r²SCAN gives NaInBiSb3 [Pnma] a crystallographic density Dx of 5.81 g/cm3, an energy relative to competing phases of 15 meV/atom and a cohesive energy (E_coh) of 2.46 eV/atom.